Calculated properties

## the gas-phase reaction InMe2(NHEt) → InMe2 + NHEt
a collision-limit estimate on PBE0-D3(BJ) results
remark: not checked against measurements
log10 of an upper bound on the high-pressure rate constant in s⁻¹ at 200 °C: -11.3
log10 of an upper bound on the high-pressure rate constant in s⁻¹ at 300 °C: -5.9
log10 of an upper bound on the high-pressure rate constant in s⁻¹ at 400 °C: -2.2